First-principles data

When BiScO3 (11-20) in #161 (outermost layer O, subsurface O and O, from the bulk band edges) is calculated with HSE06, the electron affinity is 2.84 eV.
We ran HSE06 on the (10-2) surface of PrSc3(BO3)4 in C2/c (ending in half a plane of B4O12 over PrSc3, from the bulk band edges) (remark: 4f levels left out) and found that its electron affinity is 2.14 eV.
When Sr9Sn3O2 (10-10) in #164 (outermost layer a half-occupied layer of Sr, subsurface SrSnO, 2 Sr and SrSn, from the bulk band edges) is calculated with HSE06, the electron affinity is 2.00 eV.
When AgSbSe2F6 (100) in #15 (outermost layer AgF2, subsurface F, from the bulk band edges) is calculated with HSE06, the electron affinity is 5.70 eV.